DFT results

| compound | space group | case | method | remark | result |
|---|---|---|---|---|---|
| Pd5CdSe | P4/mmm, tetragonal | r2SCAN lattice parameters and atomic positions | GGA-PBEsol | - | a-axis ρ₀λ figure of merit in the constant-mean-free-path approximation 26.6 ×10⁻¹⁶ Ω m²; c-axis ρ₀λ figure of merit in the constant-mean-free-path approximation 23.8 ×10⁻¹⁶ Ω m²; constant-mean-free-path ρλ (harmonic mean over the three principal axes) 25.6 ×10⁻¹⁶ Ω m² |
| alpha-ZrSb2 | - | DFT-r2SCAN optimised structure, c0 < a0 < b0 | LAK | - | a-axis ρ₀λ figure of merit in the constant-mean-free-path approximation 129 ×10⁻¹⁶ Ω m²; ρ₀λ product along b (constant mean free path approximation) 52.3 ×10⁻¹⁶ Ω m²; c-axis ρ₀λ figure of merit in the constant-mean-free-path approximation 78.2 ×10⁻¹⁶ Ω m²; constant-mean-free-path ρλ (harmonic mean over the three principal axes) 75.6 ×10⁻¹⁶ Ω m² |
| ScGe2 | Cmcm, orthorhombic | - | TASK | not checked against measurements | a-axis ρ₀λ figure of merit in the constant-mean-free-path approximation 13.1 ×10⁻¹⁶ Ω m²; ρ₀λ product along b (constant mean free path approximation) 19.4 ×10⁻¹⁶ Ω m²; c-axis ρ₀λ figure of merit in the constant-mean-free-path approximation 9.52 ×10⁻¹⁶ Ω m²; product of bulk resistivity and electron mean free path, averaged over current directions, with constant mean free path 12.9 ×10⁻¹⁶ Ω m² |
| NbNi3 | Pmmn | r2SCAN structure, axes a < c < b | LAK | - | a-axis ρ₀λ figure of merit in the constant-mean-free-path approximation 11.9 ×10⁻¹⁶ Ω m²; ρ₀λ product along b (constant mean free path approximation) 10.6 ×10⁻¹⁶ Ω m²; c-axis ρ₀λ figure of merit in the constant-mean-free-path approximation 24.4 ×10⁻¹⁶ Ω m²; constant-mean-free-path ρλ (harmonic mean over the three principal axes) 13.7 ×10⁻¹⁶ Ω m² |
| CaSn | Cmcm, orthorhombic | DFT-r2SCAN optimised structure, c0 < a0 < b0 | r²SCAN | - | a-axis ρ₀λ figure of merit in the constant-mean-free-path approximation 30.6 ×10⁻¹⁶ Ω m²; ρ₀λ product along b (constant mean free path approximation) 47.0 ×10⁻¹⁶ Ω m²; c-axis ρ₀λ figure of merit in the constant-mean-free-path approximation 24.6 ×10⁻¹⁶ Ω m²; constant-mean-free-path ρλ (harmonic mean over the three principal axes) 31.7 ×10⁻¹⁶ Ω m² |
| ThCr2Si2-type ScCo2Si2 | - | - | TASK | not checked against measurements | a-axis ρ₀λ figure of merit in the constant-mean-free-path approximation 17.7 ×10⁻¹⁶ Ω m²; c-axis ρ₀λ figure of merit in the constant-mean-free-path approximation 10.6 ×10⁻¹⁶ Ω m²; product of bulk resistivity and electron mean free path, averaged over current directions, with constant mean free path 14.4 ×10⁻¹⁶ Ω m² |
| CaTl3 | Pm-3m | r2SCAN structure | LAK | - | ρ₀λ figure of merit in the constant-mean-free-path approximation 10.0 ×10⁻¹⁶ Ω m² |
| Ti5Si3 | P63/mcm | - | RPBE | not checked against measurements | a-axis ρ₀λ figure of merit in the constant-mean-free-path approximation 27.1 ×10⁻¹⁶ Ω m²; c-axis ρ₀λ figure of merit in the constant-mean-free-path approximation 16.6 ×10⁻¹⁶ Ω m²; product of bulk resistivity and electron mean free path, averaged over current directions, with constant mean free path 22.4 ×10⁻¹⁶ Ω m² |
| LuCuAs2 | P4/nmm | r2SCAN structure | LAK | - | a-axis ρ₀λ figure of merit in the constant-mean-free-path approximation 13.7 ×10⁻¹⁶ Ω m²; c-axis ρ₀λ figure of merit in the constant-mean-free-path approximation 261 ×10⁻¹⁶ Ω m²; constant-mean-free-path ρλ (harmonic mean over the three principal axes) 20.0 ×10⁻¹⁶ Ω m² |
| Mo2SbS2 | P21/m, monoclinic | at the r2SCAN equilibrium geometry, lattice constants ordered b < a < c | LAK | - | constant-mean-free-path ρλ (harmonic mean over the three principal axes) 28.1 ×10⁻¹⁶ Ω m² |
| LaPtSi2 | Cmcm, orthorhombic | DFT-r2SCAN optimised structure, c0 < a0 < b0 | LAK | - | a-axis ρ₀λ figure of merit in the constant-mean-free-path approximation 14.8 ×10⁻¹⁶ Ω m²; ρ₀λ product along b (constant mean free path approximation) 28.9 ×10⁻¹⁶ Ω m²; c-axis ρ₀λ figure of merit in the constant-mean-free-path approximation 13.9 ×10⁻¹⁶ Ω m²; constant-mean-free-path ρλ (harmonic mean over the three principal axes) 17.2 ×10⁻¹⁶ Ω m² |
| HfCuSi2 | P4/nmm | r2SCAN structure | HSE | - | a-axis ρ₀λ figure of merit in the constant-mean-free-path approximation 12.7 ×10⁻¹⁶ Ω m²; c-axis ρ₀λ figure of merit in the constant-mean-free-path approximation 20.9 ×10⁻¹⁶ Ω m²; constant-mean-free-path ρλ (harmonic mean over the three principal axes) 14.6 ×10⁻¹⁶ Ω m² |
| Y2MgGe2 | P4/mbm, tetragonal | r2SCAN lattice parameters and atomic positions | HSE | - | a-axis ρ₀λ figure of merit in the constant-mean-free-path approximation 47.3 ×10⁻¹⁶ Ω m²; c-axis ρ₀λ figure of merit in the constant-mean-free-path approximation 23.8 ×10⁻¹⁶ Ω m²; constant-mean-free-path ρλ (harmonic mean over the three principal axes) 35.6 ×10⁻¹⁶ Ω m² |
| NaHg | Cmcm, orthorhombic | DFT-r2SCAN optimised structure, c0 < a0 < b0 | GGA-PBEsol | - | a-axis ρ₀λ figure of merit in the constant-mean-free-path approximation 15.3 ×10⁻¹⁶ Ω m²; ρ₀λ product along b (constant mean free path approximation) 31.6 ×10⁻¹⁶ Ω m²; c-axis ρ₀λ figure of merit in the constant-mean-free-path approximation 13.6 ×10⁻¹⁶ Ω m²; constant-mean-free-path ρλ (harmonic mean over the three principal axes) 17.6 ×10⁻¹⁶ Ω m² |
| NiRhAs | P4/nmm, tetragonal | r2SCAN lattice parameters and atomic positions | r2SCAN + spin-orbit coupling | - | a-axis ρ₀λ figure of merit in the constant-mean-free-path approximation 26.6 ×10⁻¹⁶ Ω m²; c-axis ρ₀λ figure of merit in the constant-mean-free-path approximation 37.7 ×10⁻¹⁶ Ω m²; constant-mean-free-path ρλ (harmonic mean over the three principal axes) 29.5 ×10⁻¹⁶ Ω m² |
| zeta-CoZn13 | - | r2SCAN-optimized geometry, lattice parameters a > b > c | HSE | - | constant-mean-free-path ρλ (harmonic mean over the three principal axes) 18.7 ×10⁻¹⁶ Ω m² |
| Nb2InC MAX phase | - | r2SCAN lattice parameters and atomic positions | LAK | - | a-axis ρ₀λ figure of merit in the constant-mean-free-path approximation 12.6 ×10⁻¹⁶ Ω m²; c-axis ρ₀λ figure of merit in the constant-mean-free-path approximation 23.6 ×10⁻¹⁶ Ω m²; constant-mean-free-path ρλ (harmonic mean over the three principal axes) 14.9 ×10⁻¹⁶ Ω m² |
| AlB2-type ZrB2 | - | r2SCAN lattice parameters and atomic positions | LAK | - | a-axis ρ₀λ figure of merit in the constant-mean-free-path approximation 21.8 ×10⁻¹⁶ Ω m²; c-axis ρ₀λ figure of merit in the constant-mean-free-path approximation 23.8 ×10⁻¹⁶ Ω m²; constant-mean-free-path ρλ (harmonic mean over the three principal axes) 22.5 ×10⁻¹⁶ Ω m² |
| LaNi2B2C | I4/mmm | r2SCAN structure | LAK | - | a-axis ρ₀λ figure of merit in the constant-mean-free-path approximation 10.5 ×10⁻¹⁶ Ω m²; c-axis ρ₀λ figure of merit in the constant-mean-free-path approximation 19.9 ×10⁻¹⁶ Ω m²; constant-mean-free-path ρλ (harmonic mean over the three principal axes) 12.5 ×10⁻¹⁶ Ω m² |
| CaCu4Al8 | I4/mmm, tetragonal | r2SCAN lattice parameters and atomic positions | HSE | - | a-axis ρ₀λ figure of merit in the constant-mean-free-path approximation 17.8 ×10⁻¹⁶ Ω m²; c-axis ρ₀λ figure of merit in the constant-mean-free-path approximation 20.1 ×10⁻¹⁶ Ω m²; constant-mean-free-path ρλ (harmonic mean over the three principal axes) 18.5 ×10⁻¹⁶ Ω m² |
| Ba2Bi | I4/mmm, tetragonal | r2SCAN lattice parameters and atomic positions | GGA-PBEsol | without dispersion, so weakly bound layers or chains may lie too far apart | a-axis ρ₀λ figure of merit in the constant-mean-free-path approximation 38.1 ×10⁻¹⁶ Ω m²; c-axis ρ₀λ figure of merit in the constant-mean-free-path approximation 210 ×10⁻¹⁶ Ω m²; constant-mean-free-path ρλ (harmonic mean over the three principal axes) 52.3 ×10⁻¹⁶ Ω m² |
| LaRuGe | P4/nmm | r2SCAN structure | LAK | - | a-axis ρ₀λ figure of merit in the constant-mean-free-path approximation 17.9 ×10⁻¹⁶ Ω m²; c-axis ρ₀λ figure of merit in the constant-mean-free-path approximation 13.6 ×10⁻¹⁶ Ω m²; constant-mean-free-path ρλ (harmonic mean over the three principal axes) 16.2 ×10⁻¹⁶ Ω m² |
| MgAu2Ga | P63/mmc, hexagonal | - | r2SCAN + spin-orbit coupling | not checked against measurements | a-axis ρ₀λ figure of merit in the constant-mean-free-path approximation 12.0 ×10⁻¹⁶ Ω m²; c-axis ρ₀λ figure of merit in the constant-mean-free-path approximation 27.7 ×10⁻¹⁶ Ω m²; product of bulk resistivity and electron mean free path, averaged over current directions, with constant mean free path 14.7 ×10⁻¹⁶ Ω m² |
| Y2Al | Pnma, orthorhombic | at the r2SCAN equilibrium geometry, lattice constants ordered b < a < c | HSE | - | a-axis ρ₀λ figure of merit in the constant-mean-free-path approximation 23.4 ×10⁻¹⁶ Ω m²; ρ₀λ product along b (constant mean free path approximation) 31.3 ×10⁻¹⁶ Ω m²; c-axis ρ₀λ figure of merit in the constant-mean-free-path approximation 24.1 ×10⁻¹⁶ Ω m²; constant-mean-free-path ρλ (harmonic mean over the three principal axes) 25.9 ×10⁻¹⁶ Ω m² |
| Y3WB7 | Cmcm | r2SCAN structure, axes a < c < b | r²SCAN | - | a-axis ρ₀λ figure of merit in the constant-mean-free-path approximation 51.8 ×10⁻¹⁶ Ω m²; ρ₀λ product along b (constant mean free path approximation) 82.7 ×10⁻¹⁶ Ω m²; c-axis ρ₀λ figure of merit in the constant-mean-free-path approximation 82.0 ×10⁻¹⁶ Ω m²; constant-mean-free-path ρλ (harmonic mean over the three principal axes) 68.8 ×10⁻¹⁶ Ω m² |
| FeB-type YPt | - | r2SCAN-relaxed structure, b < c < a | GGA-PBEsol | - | a-axis ρ₀λ figure of merit in the constant-mean-free-path approximation 14.7 ×10⁻¹⁶ Ω m²; ρ₀λ product along b (constant mean free path approximation) 13.1 ×10⁻¹⁶ Ω m²; c-axis ρ₀λ figure of merit in the constant-mean-free-path approximation 23.8 ×10⁻¹⁶ Ω m²; constant-mean-free-path ρλ (harmonic mean over the three principal axes) 16.1 ×10⁻¹⁶ Ω m² |
| La3HfBi5 | P63/mcm, hexagonal | r2SCAN lattice parameters and atomic positions | r²SCAN | without dispersion, so weakly bound layers or chains may lie too far apart | a-axis ρ₀λ figure of merit in the constant-mean-free-path approximation 82.4 ×10⁻¹⁶ Ω m²; c-axis ρ₀λ figure of merit in the constant-mean-free-path approximation 21.0 ×10⁻¹⁶ Ω m²; constant-mean-free-path ρλ (harmonic mean over the three principal axes) 41.7 ×10⁻¹⁶ Ω m² |
| La3Pd5Si | Imma, orthorhombic | structure optimized with r2SCAN, axes chosen so that b > c > a | LAK | - | a-axis ρ₀λ figure of merit in the constant-mean-free-path approximation 26.3 ×10⁻¹⁶ Ω m²; ρ₀λ product along b (constant mean free path approximation) 34.1 ×10⁻¹⁶ Ω m²; c-axis ρ₀λ figure of merit in the constant-mean-free-path approximation 38.0 ×10⁻¹⁶ Ω m²; constant-mean-free-path ρλ (harmonic mean over the three principal axes) 32.0 ×10⁻¹⁶ Ω m² |
| La2Ni2I | P-6m2 | r2SCAN structure | HSE | without dispersion, so weakly bound layers or chains may lie too far apart | a-axis ρ₀λ figure of merit in the constant-mean-free-path approximation 18.1 ×10⁻¹⁶ Ω m²; c-axis ρ₀λ figure of merit in the constant-mean-free-path approximation 96.3 ×10⁻¹⁶ Ω m²; constant-mean-free-path ρλ (harmonic mean over the three principal axes) 24.8 ×10⁻¹⁶ Ω m² |
| B19 WIr | - | at the r2SCAN equilibrium geometry, lattice constants ordered b < a < c | r2SCAN + spin-orbit coupling | - | a-axis ρ₀λ figure of merit in the constant-mean-free-path approximation 8.80 ×10⁻¹⁶ Ω m²; ρ₀λ product along b (constant mean free path approximation) 7.20 ×10⁻¹⁶ Ω m²; c-axis ρ₀λ figure of merit in the constant-mean-free-path approximation 9.86 ×10⁻¹⁶ Ω m²; constant-mean-free-path ρλ (harmonic mean over the three principal axes) 8.47 ×10⁻¹⁶ Ω m² |
| MoNi3 | Pmmn, orthorhombic | structure optimized with r2SCAN, axes chosen so that b > c > a | GGA-PBEsol | - | a-axis ρ₀λ figure of merit in the constant-mean-free-path approximation 20.0 ×10⁻¹⁶ Ω m²; ρ₀λ product along b (constant mean free path approximation) 4.83 ×10⁻¹⁶ Ω m²; c-axis ρ₀λ figure of merit in the constant-mean-free-path approximation 29.0 ×10⁻¹⁶ Ω m²; constant-mean-free-path ρλ (harmonic mean over the three principal axes) 10.3 ×10⁻¹⁶ Ω m² |
| Lu5Pb3 | P63/mcm, hexagonal | r2SCAN lattice parameters and atomic positions | GGA-PBEsol | - | a-axis ρ₀λ figure of merit in the constant-mean-free-path approximation 48.0 ×10⁻¹⁶ Ω m²; c-axis ρ₀λ figure of merit in the constant-mean-free-path approximation 30.3 ×10⁻¹⁶ Ω m²; constant-mean-free-path ρλ (harmonic mean over the three principal axes) 40.2 ×10⁻¹⁶ Ω m² |